- gaseous AlPhCl2: PBE0-D3(BJ) dipole moment 2.61 D, energy of the highest occupied molecular orbital -7.68 eV, theoretical ε$_{LUMO}$ − ε$_{HOMO}$ 6.09 eV, zero-point vibrational energy 247.6 kJ/mol, standard-state entropy at 298 K 395 J/(mol K), harmonic vibrational frequency of the most intense IR band 599 cm^-1
- gaseous NbClI4: ωB97X-D3(BJ) dipole moment 0.42 D
- gaseous Ru(cyclo[C(CHCH3)CHCHCHCHCH])(chd), chd: 1,3-cyclohexadiene: ωB97X-D3(BJ) dipole moment 1.77 D
- an isolated pair of neutral O and Au atoms, lowest electronic state found, positive if the Au end is positive: scalar-relativistic r2SCAN electric dipole moment at an internuclear distance of 0.2 Å 0.01 D, electric dipole moment at an internuclear distance of 0.25 Å 1.05 D, electric dipole moment at an internuclear distance of 0.3 Å 1.31 D, electric dipole moment at an internuclear distance of 0.35 Å 1.13 D, electric dipole moment at an internuclear distance of 0.4 Å 0.72 D, electric dipole moment at an internuclear distance of 0.45 Å 0.26 D
- gaseous SnMe2I2, name: diiododimethyltin: ωB97M-V without VV10//ωB97X-D3(BJ) dipole moment 2.95 D
- gaseous Ti(tBu)(OMe)3: PBE0-D3(BJ) dipole moment 1.60 D, energy of the highest occupied molecular orbital -6.17 eV, theoretical ε$_{LUMO}$ − ε$_{HOMO}$ 5.74 eV, zero-point vibrational energy 642.6 kJ/mol, standard-state entropy at 298 K 572 J/(mol K), harmonic vibrational frequency of the most intense IR band 1204 cm^-1
- gaseous Fe(iPr-amd), name: (N,N'-diisopropylacetamidinato)iron: ωB97M-V without VV10//ωB97X-D3(BJ) (remark: a ground state's spin is unsure) dipole moment 3.49 D
- isolated neutral Cl–Rb diatomic system, sign convention: + for a positive Rb end, state: lowest found: scalar-relativistic r2SCAN electric dipole moment at an internuclear distance of 0.2 Å 0.25 D, electric dipole moment at an internuclear distance of 0.25 Å -1.43 D, electric dipole moment at an internuclear distance of 0.3 Å -2.10 D, electric dipole moment at an internuclear distance of 0.35 Å -2.03 D, electric dipole moment at an internuclear distance of 0.4 Å -1.83 D, electric dipole moment at an internuclear distance of 0.45 Å -1.82 D
- isolated neutral K–Os diatomic system, sign convention: + for a positive Os end, state: lowest found: scalar-relativistic r2SCAN electric dipole moment at an internuclear distance of 0.7 Å -0.65 D, electric dipole moment at an internuclear distance of 0.8 Å -0.04 D, electric dipole moment at an internuclear distance of 0.9 Å 0.95 D, electric dipole moment at an internuclear distance of 1 Å 0.61 D, electric dipole moment at an internuclear distance of 1.1 Å 0.90 D, electric dipole moment at an internuclear distance of 1.2 Å 0.72 D
- gaseous SnH3(vinyl): PBE0-D3(BJ) dipole moment 0.61 D, energy of the highest occupied molecular orbital -7.94 eV, theoretical ε$_{LUMO}$ − ε$_{HOMO}$ 7.53 eV, zero-point vibrational energy 162.1 kJ/mol, standard-state entropy at 298 K 313 J/(mol K), harmonic vibrational frequency of the most intense IR band 1932 cm^-1
- gaseous InMe(O2CH), name: (formato)(methyl)indium: ωB97M-V without VV10//ωB97X-D3(BJ) dipole moment 1.12 D
- isolated neutral Mo–I diatomic system, sign convention: + for a positive I end, state: lowest found: scalar-relativistic r2SCAN electric dipole moment at an internuclear distance of 0.8 Å 2.79 D, electric dipole moment at an internuclear distance of 0.9 Å 2.50 D, electric dipole moment at an internuclear distance of 1 Å 2.37 D, electric dipole moment at an internuclear distance of 1.1 Å 1.92 D, electric dipole moment at an internuclear distance of 1.2 Å 1.39 D, electric dipole moment at an internuclear distance of 1.3 Å 1.52 D
- gaseous In(NH2)2(NMe2): PBE0-D3(BJ) dipole moment 1.94 D, energy of the highest occupied molecular orbital -5.78 eV, theoretical ε$_{LUMO}$ − ε$_{HOMO}$ 4.74 eV, zero-point vibrational energy 343.6 kJ/mol, standard-state entropy at 298 K 424 J/(mol K), harmonic vibrational frequency of the most intense IR band 2955 cm^-1
- gaseous WCl5(NCMe), NCMe: acetonitrile: PBE0-D3(BJ) dipole moment 8.55 D, energy of the highest occupied molecular orbital -6.37 eV, theoretical ε$_{LUMO}$ − ε$_{HOMO}$ 2.37 eV, zero-point vibrational energy 141.6 kJ/mol, standard-state entropy at 298 K 517 J/(mol K), harmonic vibrational frequency of the most intense IR band 372 cm^-1
- gaseous MoCl5(PMe3): PBE0-D3(BJ) dipole moment 5.70 D, energy of the highest occupied molecular orbital -7.08 eV, theoretical ε$_{LUMO}$ − ε$_{HOMO}$ 2.59 eV, zero-point vibrational energy 320.0 kJ/mol, standard-state entropy at 298 K 553 J/(mol K), harmonic vibrational frequency of the most intense IR band 371 cm^-1
- gaseous ZnCl(NHiPr): PBE0-D3(BJ) dipole moment 2.70 D, energy of the highest occupied molecular orbital -6.62 eV, theoretical ε$_{LUMO}$ − ε$_{HOMO}$ 5.81 eV, zero-point vibrational energy 291.8 kJ/mol, standard-state entropy at 298 K 389 J/(mol K), harmonic vibrational frequency of the most intense IR band 3111 cm^-1
- gaseous Ba(diglyme)(C2H12B2N)2 (C2H12B2N has SMILES [BH3-][N+]([BH3-])(C)C), from the crystal with space group Pnma, 4 formula units per primitive cell, hypothetical packing copied from the Ca analogue: rev-vdW-DF2 dipole moment 6.90 D, average Ba–O bond length 2.817 Å, average Ba–B bond length 3.130 Å
- an isolated pair of neutral Na and Sn atoms, lowest electronic state found, positive if the Sn end is positive: scalar-relativistic r2SCAN electric dipole moment at an internuclear distance of 2 Å -4.36 D, electric dipole moment at an internuclear distance of 2.2 Å -5.13 D, electric dipole moment at an internuclear distance of 2.4 Å -5.78 D
- gaseous Zr(OMe)4(CO), name: carbonyltetramethoxozirconium: ωB97M-V without VV10//ωB97X-D3(BJ) dipole moment 0.86 D
- gaseous Hf(NMe2)3(OSiH3): PBE0-D3(BJ) dipole moment 1.53 D, energy of the highest occupied molecular orbital -6.12 eV, theoretical ε$_{LUMO}$ − ε$_{HOMO}$ 5.74 eV, zero-point vibrational energy 715.7 kJ/mol, standard-state entropy at 298 K 620 J/(mol K), harmonic vibrational frequency of the most intense IR band 2970 cm^-1
- gaseous ZnCl(NHEt): PBE0-D3(BJ) dipole moment 2.63 D, energy of the highest occupied molecular orbital -6.53 eV, theoretical ε$_{LUMO}$ − ε$_{HOMO}$ 5.72 eV, zero-point vibrational energy 218.2 kJ/mol, standard-state entropy at 298 K 367 J/(mol K), harmonic vibrational frequency of the most intense IR band 2984 cm^-1
- gaseous TiHBr3: PBE0-D3(BJ) dipole moment 0.32 D, energy of the highest occupied molecular orbital -8.80 eV, theoretical ε$_{LUMO}$ − ε$_{HOMO}$ 5.40 eV, zero-point vibrational energy 24.6 kJ/mol, standard-state entropy at 298 K 365 J/(mol K), harmonic vibrational frequency of the most intense IR band 518 cm^-1
- isolated neutral Li–Kr diatomic system, sign convention: + for a positive Kr end, state: lowest found: scalar-relativistic r2SCAN electric dipole moment at an internuclear distance of 0.35 Å 0.58 D, electric dipole moment at an internuclear distance of 0.4 Å -0.15 D, electric dipole moment at an internuclear distance of 0.45 Å -0.52 D, electric dipole moment at an internuclear distance of 0.5 Å -0.35 D, electric dipole moment at an internuclear distance of 0.6 Å 0.66 D, electric dipole moment at an internuclear distance of 0.7 Å 1.77 D
- gaseous WO(OH)Cl3: ωB97X-D3(BJ) dipole moment 2.77 D